Calculated properties

C12H12BIN8Pb in P-1 was studied in r²SCAN+rVV10, where its m_h* along [101] equals 1.6 m₀, its m_h* (10° from b*) equals 32 m₀ and its hole mass along an axis tilted 17° from [10−1] equals 39 m₀.
Within r2SCAN, Ni1 Sb2 Sm1 in P4/nmm is found to have an unscreened Drude plasma frequency ħω_p of 3.98 eV, a minimum Drude plasma frequency over polarization directions of 2.33 eV, a lowest plasmon excitation energy of 15.91 eV, a LSPR quality factor −ε′/ε″ (λ = 633 nm) of 0.09, a solar absorptance of an opaque sample of 41 % and a daylight transmittance of a 10 nm film of 35 %.
Cr2 Rh1 Te6 in P-31m was studied in r²SCAN+rVV10, where its (ρλ)_max (worst transport axis) equals 66.3 ×10⁻¹⁶ Ω m².
Within r²SCAN with spin–orbit coupling, Cr1 Hf1 O6 V1 in P42nm is found to have a magnetic anisotropy energy density of 0.037 MJ/m³, a magnetocrystalline anisotropy energy of 0.022 meV per magnetic atom and a total spin magnetisation (μ₀M_spin) of 0.36 T.
Fe1 Mo2 O8 Tl1 in Pnma was studied in HSE06, where its largest sphere-integrated Fe moment magnitude equals 4.07 μB.
F8 K1 Pb1 Rb2 in P2/m was studied in r2SCAN, where its N_V (300 K) equals 1.3e+21 cm⁻³, its energy separation to the next valence band of the same spin equals 0.00 eV and its energy offset to the valence-band maximum of the other spin channel equals 0.04 eV.
Rb2CuCl4·2H2O in P42/mnm was studied in r²SCAN with spin–orbit coupling, where its total spin magnetisation (μ₀M_spin) equals 0.05 T.
Within r2SCAN, ZrMn3P2 in C2/m is found to have a cell volume per atom of 13.6 Å3/atom.